3C-SiC (F-43m), Ru_C, neutral point defects, number density 1·10²⁰ cm⁻³
functional: PBEsol (partly with r2SCAN force constants) + T-matrix and Boltzmann transport
remark: the same calculation in r2SCAN missed its lab check; may not be converged in the phonon mesh; from a small supercell, whose images affect the defect strongly
lattice contribution to the thermal conductivity at 200 K: 231 W/m·K
lattice contribution to the thermal conductivity at 400 K: 150 W/m·K
lattice contribution to the thermal conductivity at 600 K: 112 W/m·K